DFT results

According to AM05, orthorhombic AlIn₂N₅Sc₂ (Imm2, no. 44) has an electron band mass of 0.45 m0.

At the DFT (PBEsol) level, hexagonal C₂SiTi (P6₃mc, no. 186) shows an electron band mass of 0.70 m0.

According to DFT (PBE), tetragonal CaHf₂O₆Pb (I4̄2m, no. 121) (remark: doubtful) has an electron band mass of 0.45 m0.

At the DFT (PBEsol) level, BPC2 (P2221) shows an electron band mass of 0.38 m0.

At the vdW-DF-cx level, Na4BrF3 (Pm-3m) shows an electron band mass of 0.47 m0.

At the r2SCAN meta-GGA level, TiBrCl3 (P1) (remark: doubtful) shows an electron band mass of 5.05 m0.

At the SCAN level, NaLiTaNbO6 (R3) shows an electron band mass of 1.31 m0.

According to PBE+D3(BJ), an ultrathin sheet of monoclinic Br₂CdCl₂Zn (Cm, no. 8) (2 layers) has an electron band mass of 0.35 m0.

According to r2SCAN meta-GGA, tetragonal Cd₄Mg₃Te₈Zn (I4̄m2, no. 119) has an electron band mass of 0.14 m0.

At the rev-vdW-DF2 level, a sheet of 2H-MoTe2 (P63/mmc) (2 layers) shows an electron band mass of 0.54 m0.

According to r2SCAN meta-GGA, Sn4TeS3Se4 (P3m1) has an electron band mass of 0.39 m0.

At the DFT (PBE) level, a sheet of WMoSSe3 (Cm) (1 layer) (remark: doubtful) shows an electron band mass of 0.51 m0.

According to DFT-LDA, tetragonal ordered AlP₀.₈As₀.₂ (I4̄, no. 82) (remark: doubtful) has an electron band mass of 0.32 m0.

At the revTPSS level, cubic BiKNaNbO₆ (F4̄3m, no. 216) shows an electron band mass of 0.25 m0.

According to DFT (PBEsol), orthorhombic ordered CdS₀.₇₅Te₀.₂₅ (Pmm2, no. 25) has an electron band mass of 0.08 m0.

At the DFT-LDA level, monoclinic Ge₂InO₇Sc (C2, no. 5) shows an electron band mass of 0.36 m0.

According to PBE+U, cubic O₆Pb₂SnTi (Fm3̄m, no. 225) has an electron band mass of 0.31 m0.

At the PBE+D3(BJ) level, rhombohedral MgSbSe₃ (R3̄, no. 148) shows an electron band mass of 0.50 m0.

According to r²SCAN+D3(BJ), monoclinic MoS₂Te₂W (Cm, no. 8) (remark: doubtful) has an electron band mass of 0.64 m0.

According to DFT (PBE), orthorhombic AlGaInP₃ (Imm2, no. 44) has an electron band mass of 0.13 m0.

At the BLYP+D3(BJ) level, SrCaH4 (Pmc21) shows an electron band mass of 0.69 m0.

At the PBE+D3(BJ) level, monoclinic BiSbSc₂Se₄Te₂ (Cm, no. 8) (remark: doubtful) shows an electron band mass of 0.67 m0.

According to DFT-LDA, rhombohedral O₁₂Sc₄Ti₂Zr (R3̄, no. 148) has an electron band mass of 2.37 m0.

At the DFT (PBEsol) level, ZnZrO3 (R3c) shows an electron band mass of 0.49 m0.

At the r²SCAN+D3(BJ)-ATM level, an ultrathin sheet of S₃Ti shows an electron band mass of 0.62 m0.

At the vdW-DF-cx level, monoclinic InNa₅Se₄ (P2₁/m, no. 11) shows an electron band mass of 0.23 m0.

At the r2SCAN meta-GGA level, monoclinic CdMgMoO₈W (P2, no. 3) shows an electron band mass of 2.06 m0.

According to vdW-DF2, an ultrathin sheet of MoO₃-II (2 layers) has an electron band mass of 0.72 m0.

At the rev-vdW-DF2 level, monoclinic HfO₁₀SnW₂ (Cm, no. 8) (remark: doubtful) shows an electron band mass of 0.62 m0.

According to r²SCAN+D4, monoclinic ordered Bi₂S₁.₅Te₁.₅ (C2/m, no. 12) has an electron band mass of 0.15 m0.

According to DFT (PBEsol), Cs4Br3Cl (Im-3m) has an electron band mass of 0.30 m0.

At the DFT-LDA level, AlGaTeSe (P3m1) (remark: doubtful) shows an electron band mass of 0.12 m0.